Computed values

At the r²SCAN level, a-Ni40Pd40P20 (remark: a learned potential made the glass) shows a specific heat capacity in the harmonic approximation at 500 K of 0.335 kJ/(kg K) and a specific heat capacity in the harmonic approximation at 600 K of 0.338 kJ/(kg K).
At the r2SCAN+rVV10 level, melt-quenched amorphous Ga13In8Se79 (remark: a learned potential made the glass) shows a specific heat capacity in the harmonic approximation at 100 K of 0.221 kJ/(kg K), a specific heat capacity in the harmonic approximation at 150 K of 0.261 kJ/(kg K), a specific heat capacity in the harmonic approximation at 200 K of 0.280 kJ/(kg K), a specific heat capacity in the harmonic approximation at 250 K of 0.289 kJ/(kg K), a specific heat capacity in the harmonic approximation at room temperature of 0.295 kJ/(kg K) and a specific heat capacity in the harmonic approximation at 400 K of 0.301 kJ/(kg K).
According to r²SCAN, a-Fe41P22Zr19Co18 (remark: a learned potential made the glass) has a specific heat capacity in the harmonic approximation at 500 K of 0.417 kJ/(kg K) and a specific heat capacity in the harmonic approximation at 600 K of 0.422 kJ/(kg K).
At the r²SCAN level, a-Co74B19C7 (remark: a learned potential made the glass) shows a specific heat capacity in the harmonic approximation at 500 K of 0.501 kJ/(kg K) and a specific heat capacity in the harmonic approximation at 600 K of 0.512 kJ/(kg K).
At the r2SCAN+rVV10 level, melt-quenched amorphous Si0.72Y0.28O0.709N0.768 (remark: a learned potential made the glass) shows a specific heat capacity in the harmonic approximation at 100 K of 0.193 kJ/(kg K), a specific heat capacity in the harmonic approximation at 150 K of 0.314 kJ/(kg K), a specific heat capacity in the harmonic approximation at 200 K of 0.417 kJ/(kg K), a specific heat capacity in the harmonic approximation at 250 K of 0.503 kJ/(kg K), a specific heat capacity in the harmonic approximation at room temperature of 0.573 kJ/(kg K) and a specific heat capacity in the harmonic approximation at 400 K of 0.676 kJ/(kg K).
At the r2SCAN+rVV10 level, melt-quenched amorphous Ge48In11S25Se16 (remark: a learned potential made the glass) shows a specific heat capacity in the harmonic approximation at 500 K of 0.357 kJ/(kg K) and a specific heat capacity in the harmonic approximation at 600 K of 0.360 kJ/(kg K).
According to r2SCAN+rVV10, melt-quenched amorphous 40.8Nb2O5–59.2SiO2 (mol%) (remark: a learned potential made the glass; the cells have voids) has a specific heat capacity in the harmonic approximation at 500 K of 0.674 kJ/(kg K) and a specific heat capacity in the harmonic approximation at 600 K of 0.706 kJ/(kg K).
According to r2SCAN+rVV10, melt-quenched amorphous 63ZnO–21.9In2O3–15.1Ga2O3 (mol%) (remark: a learned potential made the glass) has a specific heat capacity in the harmonic approximation at 500 K of 0.503 kJ/(kg K) and a specific heat capacity in the harmonic approximation at 600 K of 0.517 kJ/(kg K).
According to r²SCAN, a-Zr50Si31Al19 (remark: a learned potential made the glass) has a specific heat capacity in the harmonic approximation at 100 K of 0.215 kJ/(kg K), a specific heat capacity in the harmonic approximation at 150 K of 0.294 kJ/(kg K), a specific heat capacity in the harmonic approximation at 200 K of 0.338 kJ/(kg K), a specific heat capacity in the harmonic approximation at 250 K of 0.364 kJ/(kg K), a specific heat capacity in the harmonic approximation at room temperature of 0.379 kJ/(kg K) and a specific heat capacity in the harmonic approximation at 400 K of 0.396 kJ/(kg K).
At the r2SCAN+rVV10 level, melt-quenched amorphous Ge22S65Se13 (remark: a learned potential made the glass) shows a specific heat capacity in the harmonic approximation at 100 K of 0.280 kJ/(kg K), a specific heat capacity in the harmonic approximation at 150 K of 0.363 kJ/(kg K), a specific heat capacity in the harmonic approximation at 200 K of 0.415 kJ/(kg K), a specific heat capacity in the harmonic approximation at 250 K of 0.448 kJ/(kg K), a specific heat capacity in the harmonic approximation at room temperature of 0.470 kJ/(kg K) and a specific heat capacity in the harmonic approximation at 400 K of 0.494 kJ/(kg K).
At the r2SCAN+rVV10 level, melt-quenched amorphous Si0.78Al0.22O0.329N1.041 (remark: a learned potential made the glass) shows a specific heat capacity in the harmonic approximation at 500 K of 0.966 kJ/(kg K) and a specific heat capacity in the harmonic approximation at 600 K of 1.03 kJ/(kg K).
At the r2SCAN+rVV10 level, amorphous Ge17Te83 (remark: a learned potential made the glass) shows a specific heat capacity in the harmonic approximation at 500 K of 0.209 kJ/(kg K) and a specific heat capacity in the harmonic approximation at 600 K of 0.210 kJ/(kg K).
At the r2SCAN+rVV10 level, amorphous As49Sb16S22Se13 (remark: a learned potential made the glass) shows a specific heat capacity in the harmonic approximation at 500 K of 0.332 kJ/(kg K) and a specific heat capacity in the harmonic approximation at 600 K of 0.334 kJ/(kg K).
According to r2SCAN+rVV10, melt-quenched amorphous C39Si31N30 (density 3.157 g/cm³) (remark: a learned potential made the glass) has a specific heat capacity in the harmonic approximation at 100 K of 0.136 kJ/(kg K), a specific heat capacity in the harmonic approximation at 150 K of 0.285 kJ/(kg K), a specific heat capacity in the harmonic approximation at 200 K of 0.434 kJ/(kg K), a specific heat capacity in the harmonic approximation at 250 K of 0.571 kJ/(kg K), a specific heat capacity in the harmonic approximation at room temperature of 0.692 kJ/(kg K) and a specific heat capacity in the harmonic approximation at 400 K of 0.884 kJ/(kg K).
At the r2SCAN+rVV10 level, melt-quenched amorphous 76SiO2–24ZrO2 (mol%) (remark: a learned potential made the glass; the cells have voids) shows a specific heat capacity in the harmonic approximation at 100 K of 0.234 kJ/(kg K), a specific heat capacity in the harmonic approximation at 150 K of 0.362 kJ/(kg K), a specific heat capacity in the harmonic approximation at 200 K of 0.467 kJ/(kg K), a specific heat capacity in the harmonic approximation at 250 K of 0.553 kJ/(kg K), a specific heat capacity in the harmonic approximation at room temperature of 0.625 kJ/(kg K) and a specific heat capacity in the harmonic approximation at 400 K of 0.731 kJ/(kg K).
According to r²SCAN, amorphous Co41B24Al20Fe15 (remark: a learned potential made the glass) has a specific heat capacity in the harmonic approximation at 500 K of 0.568 kJ/(kg K) and a specific heat capacity in the harmonic approximation at 600 K of 0.581 kJ/(kg K).
At the r2SCAN+rVV10 level, melt-quenched amorphous Hf0.54Y0.38Al0.08O1.309N0.307 (remark: a learned potential made the glass) shows a specific heat capacity in the harmonic approximation at 500 K of 0.372 kJ/(kg K) and a specific heat capacity in the harmonic approximation at 600 K of 0.384 kJ/(kg K).
At the r2SCAN+rVV10 level, amorphous Ge29Si24Sb16Te31 (remark: a learned potential made the glass) shows a specific heat capacity in the harmonic approximation at 100 K of 0.188 kJ/(kg K), a specific heat capacity in the harmonic approximation at 150 K of 0.226 kJ/(kg K), a specific heat capacity in the harmonic approximation at 200 K of 0.247 kJ/(kg K), a specific heat capacity in the harmonic approximation at 250 K of 0.259 kJ/(kg K), a specific heat capacity in the harmonic approximation at room temperature of 0.267 kJ/(kg K) and a specific heat capacity in the harmonic approximation at 400 K of 0.275 kJ/(kg K).
At the r2SCAN+rVV10 level, melt-quenched amorphous La0.63Al0.19Hf0.09Y0.09O0.906N0.426 (remark: a learned potential made the glass) shows a specific heat capacity in the harmonic approximation at 500 K of 0.388 kJ/(kg K) and a specific heat capacity in the harmonic approximation at 600 K of 0.398 kJ/(kg K).
According to r2SCAN+rVV10, amorphous Si73Mg15Y12 oxide (remark: a learned potential made the glass) has a specific heat capacity in the harmonic approximation at 100 K of 0.253 kJ/(kg K), a specific heat capacity in the harmonic approximation at 150 K of 0.397 kJ/(kg K), a specific heat capacity in the harmonic approximation at 200 K of 0.514 kJ/(kg K), a specific heat capacity in the harmonic approximation at 250 K of 0.610 kJ/(kg K), a specific heat capacity in the harmonic approximation at room temperature of 0.689 kJ/(kg K) and a specific heat capacity in the harmonic approximation at 400 K of 0.805 kJ/(kg K).
At the r2SCAN+rVV10 level, amorphous Al54Y24Si22 oxide (remark: a learned potential made the glass) shows a specific heat capacity in the harmonic approximation at 100 K of 0.219 kJ/(kg K), a specific heat capacity in the harmonic approximation at 150 K of 0.356 kJ/(kg K), a specific heat capacity in the harmonic approximation at 200 K of 0.471 kJ/(kg K), a specific heat capacity in the harmonic approximation at 250 K of 0.564 kJ/(kg K), a specific heat capacity in the harmonic approximation at room temperature of 0.637 kJ/(kg K) and a specific heat capacity in the harmonic approximation at 400 K of 0.740 kJ/(kg K).
According to r2SCAN+rVV10, melt-quenched amorphous Sb22S78 (remark: a learned potential made the glass) has a specific heat capacity in the harmonic approximation at 500 K of 0.463 kJ/(kg K) and a specific heat capacity in the harmonic approximation at 600 K of 0.468 kJ/(kg K).
According to r²SCAN, a-Mg56Cu23P21 (remark: a learned potential made the glass; the alloy has partly unmixed) has a specific heat capacity in the harmonic approximation at 100 K of 0.390 kJ/(kg K), a specific heat capacity in the harmonic approximation at 150 K of 0.523 kJ/(kg K), a specific heat capacity in the harmonic approximation at 200 K of 0.594 kJ/(kg K), a specific heat capacity in the harmonic approximation at 250 K of 0.633 kJ/(kg K), a specific heat capacity in the harmonic approximation at room temperature of 0.657 kJ/(kg K) and a specific heat capacity in the harmonic approximation at 400 K of 0.682 kJ/(kg K).
At the r2SCAN+rVV10 level, melt-quenched amorphous Sb38Ge24Se38 (remark: a learned potential made the glass) shows a specific heat capacity in the harmonic approximation at 500 K of 0.262 kJ/(kg K) and a specific heat capacity in the harmonic approximation at 600 K of 0.263 kJ/(kg K).